r²SCAN gives Ca₂Rh₃Sb (R3̄m) an E_f of -0.7 eV per atom. optB88-vdW predicts that LuGeNO₂ (Imma) (remark: doubtful: it includes the strain energy of another functional's geometry) has an E_f of -1.9 eV per atom. HSE predicts that Ag₂In₂SeS₃ (Pm) has an E_f of -0.5 eV per atom. GGA-PBEsol predicts that CuScSi2O6 (R32) has an E_f of -2.4 eV per atom. mBEEF predicts that Cd₂SnGeP₄ (I4̄) has an E_f of -0.1 eV per atom. MACE-MPA-0 (machine-learned potential) predicts that CaLaAuZn (F4̄3m) has an E_f of -0.6 eV per atom. OFR2 predicts that Ti₃Sn (Pm3̄n) has an E_f of -0.3 eV per atom. HSE predicts that ZnCoB (P4/nmm) (remark: doubtful: it includes the strain energy of another functional's geometry) has an E_f of 0.1 eV per atom. N12 predicts that Zn₂Sn₂S₃Se (Cm) has an E_f of -0.5 eV per atom. r²SCAN predicts that WMoGe₂Si₂ (Amm2) has an E_f of -0.2 eV per atom. GGA-PBEsol gives Ta₂Nb₂Co₄SiGe₃ (I4̄2m) an E_f of -0.6 eV per atom. MACE-MPA-0 (machine-learned potential) predicts that RbKNaBi (F4̄3m) has an E_f of -0.4 eV per atom. PET-OMat-S (machine-learned potential) gives La₂Rh₂AlSi (P4mm) an E_f of -0.8 eV per atom. LDA predicts that Co₄GaAlSn₂ (Pmmm) (remark: doubtful: it includes the strain energy of another functional's geometry) has an E_f of -0.1 eV per atom. LDA predicts that CrWN₂ (Pmm2) has an E_f of -0.7 eV per atom. GAM predicts that Hf₃Co₄Zn (R3̄m) (remark: doubtful: it includes the strain energy of another functional's geometry) has an E_f of -0.2 eV per atom. r2SCAN+SOC predicts that NbPdAl (I4mm) has an E_f of -0.6 eV per atom. r²SCAN predicts that Cd3HgZn2Se6 (P3m1) has an E_f of -0.7 eV per atom. HSE gives LaIn₂HgSi (I4mm) an E_f of -0.3 eV per atom. r²SCAN predicts that ZnAlInTiO6 (R3) has an E_f of -2.5 eV per atom. optB88-vdW predicts that CdZrO₃ (Pnma) (remark: doubtful: it includes the strain energy of another functional's geometry) has an E_f of -2.9 eV per atom. r²SCAN predicts that Pt₃AuZn₄ (P4/mmm) has an E_f of -0.5 eV per atom. HSE predicts that ZrTaNb₂ (Fm3̄m) (remark: doubtful: it includes the strain energy of another functional's geometry) has an E_f of 0.1 eV per atom. r²SCAN predicts that Ge3S2Se (Immm) has an E_f of -0.1 eV per atom.